Formula; Space group; System; Method; Result
ZrCo2Si2; I4/mmm; +1% biaxial strain in the (001) plane; PBEsol; "lattice constant a 3.746 Å; lattice constant c 9.531 Å; density 6.585 g/cm³; mean distance to the nearest neighbour 2.365 Å; shortest distance from Zr to its first shell of neighbours 2.895 Å; longest distance from Zr to its first shell of neighbours 3.031 Å"
ordered LaMg1.5Cd2.5; Amm2; -; r2SCAN; "lattice constant a 6.502 Å; lattice constant b 7.026 Å; lattice constant c 11.33 Å; density 5.857 g/cm³; mean distance to the nearest neighbour 2.928 Å"